DFT results

According to DFT (r2SCAN), Ca4InSi3 (No. 25) (remark: metallic, and in good metals electrons carry most of the heat) has a B/G of 1.32, a longitudinal acoustic velocity of 5.88 km/s, a transverse wave speed c_T of 3.61 km/s, an average acoustic velocity of 3.98 km/s, a Debye temperature (Θ_D) of 402 K and a κ_L,min of 0.84 W/(m K).